Simulation summary

[ωB97X-D3(BJ)] gas-phase oxidative addition Mo(CH2CHCH2)Cp(CO) + HCl → MoH(CH2CHCH2)CpCl(CO) (remark: a species has a lower, rearranged form; the path may end in a higher isomer of the product): d(Cl–H) of the broken bond in the product = 3.97 Å, Mayer bond order between the newly bonded Mo and H atoms in the product = 0.86